{"compound": "Rh adatom on bare TiN(100)", "system": "unreacted on the surface", "method": "RPBE", "remark": "the same calculation in r2SCAN+rVV10 missed its lab check", "atomic binding energy to the surface, referenced to the atom in vacuum (positive if bound) [eV]": 3.22}
{"compound": "one adsorbed Au atom on an Ag(111) substrate", "system": "unreacted on the surface", "method": "RPBE", "remark": "the same calculation in r2SCAN+rVV10 missed its lab check", "atomic binding energy to the surface, referenced to the atom in vacuum (positive if bound) [eV]": 2.13}
{"compound": "isolated Cu adatom on single-layer WSe2", "system": "unreacted on the surface", "method": "PBEsol", "remark": "the same calculation in r2SCAN+rVV10 missed its lab check", "atomic binding energy to the surface, referenced to the atom in vacuum (positive if bound) [eV]": 1.38}
{"compound": "single Rh adatom on fluorinated α-Al2O3(0001), with 15.3 bridging F per nm²", "system": "unreacted on the surface", "method": "PBEsol", "remark": "the same calculation in r2SCAN+rVV10 missed its lab check", "atomic binding energy to the surface, referenced to the atom in vacuum (positive if bound) [eV]": 0.02}
{"compound": "one adsorbed Ta atom on an Al(111) substrate", "system": "unreacted on the surface", "method": "PBEsol", "remark": "the same calculation in r2SCAN+rVV10 missed its lab check", "atomic binding energy to the surface, referenced to the atom in vacuum (positive if bound) [eV]": 5.09}
{"compound": "a single Ir adatom on bare bixbyite In2O3(111)", "system": "including any reaction with the surface", "method": "r2SCAN+rVV10", "remark": "this method missed its lab check; it reacts with the surface, and a lower structure may well be missing", "atomic binding energy to the surface, referenced to the atom in vacuum (positive if bound) [eV]": 4.43}
{"compound": "a single Ti adatom on bare WC(0001), ending in W", "system": "unreacted with the surface", "method": "RPBE", "remark": "the same calculation in r2SCAN+rVV10 missed its lab check", "atomic binding energy to the surface, referenced to the atom in vacuum (positive if bound) [eV]": 4.28}
{"compound": "adsorbed Ru monomer on Ge(100)-(2×1) with one H at each end of every surface dimer", "system": "including reactions with the surface", "method": "HSE06+D3(BJ)//r2SCAN+rVV10", "remark": "the same calculation in r2SCAN+rVV10 missed its lab check; it reacts with the surface, and a lower structure may well be missing", "atomic binding energy to the surface, referenced to the atom in vacuum (positive if bound) [eV]": 3.57}
{"compound": "Cu adatom on bare TiC(100)", "system": "unreacted on the surface", "method": "PBEsol", "remark": "the same calculation in r2SCAN+rVV10 missed its lab check", "atomic binding energy to the surface, referenced to the atom in vacuum (positive if bound) [eV]": 2.63}
{"compound": "a single Cu adatom on monolayer 1T-SnS2", "system": "unreacted with the surface", "method": "PBEsol", "remark": "the same calculation in r2SCAN+rVV10 missed its lab check", "atomic binding energy to the surface, referenced to the atom in vacuum (positive if bound) [eV]": 3.36}
{"compound": "Cu adatom on bare GaN(10-10)", "system": "unreacted on the surface", "method": "PBEsol", "remark": "the same calculation in r2SCAN+rVV10 missed its lab check", "atomic binding energy to the surface, referenced to the atom in vacuum (positive if bound) [eV]": 2.39}
{"compound": "a single Mo adatom on Si(100)-(2×1), with one OH and one H on each dimer, and every OH on the same side of the row", "system": "including any reaction with the surface", "method": "PBEsol", "remark": "the same calculation in r2SCAN+rVV10 missed its lab check; an atom lies within the surface; it reacts with the surface, and a lower structure may well be missing", "atomic binding energy to the surface, referenced to the atom in vacuum (positive if bound) [eV]": 4.27}
{"compound": "one Cu adatom on pristine θ-TaN(0001) with Ta termination", "system": "unreacted on the surface", "method": "r2SCAN+rVV10", "remark": "this method missed its lab check; the program warned about an electronic state; the slab's magnetism may be an artefact", "atomic binding energy to the surface, referenced to the atom in vacuum (positive if bound) [eV]": 4.17}
{"compound": "one adsorbed Mo atom on an Co(0001) substrate", "system": "unreacted on the surface", "method": "RPBE", "remark": "the same calculation in r2SCAN+rVV10 missed its lab check", "atomic binding energy to the surface, referenced to the atom in vacuum (positive if bound) [eV]": 3.41}
{"compound": "one adsorbed Cu atom on an Ru(0001) substrate", "system": "unreacted on the surface", "method": "r2SCAN+rVV10", "remark": "this method missed its lab check; the program warned about an electronic state", "atomic binding energy to the surface, referenced to the atom in vacuum (positive if bound) [eV]": 3.64}
{"compound": "a single Ti adatom on bare β-Si3N4(0001)", "system": "including any reaction with the surface", "method": "PBEsol", "remark": "the same calculation in r2SCAN+rVV10 missed its lab check; it reacts with the surface, and a lower structure may well be missing; the surface is metastable, as it has a lower form", "atomic binding energy to the surface, referenced to the atom in vacuum (positive if bound) [eV]": 7.27}
{"compound": "a single Mo adatom on bare Si0.5Ge0.5(100), with buckled dimers (p(2×2))", "system": "unreacted with the surface", "method": "r2SCAN+rVV10", "remark": "this method missed its lab check; may include a change of the surface itself; rests on an intact structure that is metastable against reacting with the surface", "atomic binding energy to the surface, referenced to the atom in vacuum (positive if bound) [eV]": 3.85}
{"compound": "single Al adatom on 4H-SiC(0001), with one H on each top Si atom", "system": "unreacted on the surface", "method": "rev-vdW-DF2", "remark": "the same calculation in r2SCAN+rVV10 missed its lab check", "atomic binding energy to the surface, referenced to the atom in vacuum (positive if bound) [eV]": 0.40}
{"compound": "Ti adatom on bare GaAs(110)", "system": "including reactions with the surface", "method": "HSE06+D3(BJ)//r2SCAN+rVV10", "remark": "the same calculation in r2SCAN+rVV10 missed its lab check; it reacts with the surface, and a lower structure may well be missing", "atomic binding energy to the surface, referenced to the atom in vacuum (positive if bound) [eV]": 3.62}
{"compound": "a single Ni adatom on α-cristobalite SiO2(101) with 4.9 F per nm²", "system": "unreacted with the surface", "method": "rev-vdW-DF2", "remark": "the same calculation in r2SCAN+rVV10 missed its lab check; an atom lies within the surface; the program warned about an electronic state", "atomic binding energy to the surface, referenced to the atom in vacuum (positive if bound) [eV]": 1.11}
{"compound": "isolated Ru adatom on single-layer WS2", "system": "unreacted on the surface", "method": "rev-vdW-DF2", "remark": "the same calculation in r2SCAN+rVV10 missed its lab check", "atomic binding energy to the surface, referenced to the atom in vacuum (positive if bound) [eV]": 2.87}
{"compound": "isolated Pd adatom on single-layer MoS2", "system": "unreacted on the surface", "method": "r2SCAN+rVV10", "remark": "this method missed its lab check", "atomic binding energy to the surface, referenced to the atom in vacuum (positive if bound) [eV]": 2.64}
{"compound": "a single Co adatom on bare tetragonal W2N(001), of the β-Mo2N type", "system": "including any reaction with the surface", "method": "r2SCAN+rVV10", "remark": "this method missed its lab check; it reacts with the surface, and a lower structure may well be missing; the slab's magnetism may be an artefact; the surface is metastable, as it has a lower form", "atomic binding energy to the surface, referenced to the atom in vacuum (positive if bound) [eV]": 5.05}
{"compound": "isolated palladium atom adsorbed on the graphene basal plane", "system": "unreacted on the surface", "method": "r2SCAN+rVV10", "remark": "this method missed its lab check", "atomic binding energy to the surface, referenced to the atom in vacuum (positive if bound) [eV]": 1.51}